Calculated properties

According to r²SCAN ΔSCF, a Ru atom (bonded to 1 Si at 2.50 Å and 11 Ru at 2.61 to 2.76 Å; bonded to the added Si; 2.1 Å into the electrode from the electrode's outer plane) at Si on Ru's site (in the electrode's outer plane) in a stack of Ru(0001)/a-SiO2/Ru(0001) MIM structure with 1.1 added oxygen atoms per nm² (remark: atoms' shifts narrowly missed their lab check; one small model of the interface) has an offset of the solid's Fermi-referenced Ru 3d binding energy from the vacuum-referenced Ru 3d ionization energy of gaseous RuO4 of -15.27 eV and a Ru 3d XPS chemical shift from the mean line of the electrode interior in the defect-free stack of -0.15 eV.